With r2SCAN, we obtain for neutral interstitial copper in InGa₆Sb₇ (R3m, #160) (calculated in a cell of 42 atoms) a maximum change in position of a host atom of 0.100 Å. With r2SCAN, we obtain for a neutral sulfur interstitial in Ga₂STe₂ (Imm2, #44) (calculated in a cell of 35 atoms) a maximum change in position of a host atom of 0.995 Å. With r2SCAN, we obtain for a neutral titanium interstitial in CuTi₂O₅ (C2/c, #15) (calculated in a cell of 32 atoms) a maximum change in position of a host atom of 2.165 Å. Calculations on a neutral arsenic interstitial in K₂PtAs₂ (C2/c, #15) (calculated in a cell of 30 atoms) with r2SCAN yield a maximum change in position of a host atom of 0.457 Å.